First-principles data

r²SCAN run on Ce3GeN (Pm-3m, No. 221) (remark: doubtful) finished: formation enthalpy = -1.06 eV per atom
HSE run on WAlSe4 (Cmmm, No. 65) (remark: doubtful: it includes the strain energy of another functional's geometry) finished: formation enthalpy = -0.31 eV per atom
r²SCAN run on Ti8Ru3Pd (P4/mmm, No. 123) finished: formation enthalpy = -0.54 eV per atom
GGA-PBEsol run on ordered ScSb0.5As0.5 (R-3m, No. 166) finished: formation enthalpy = -1.18 eV per atom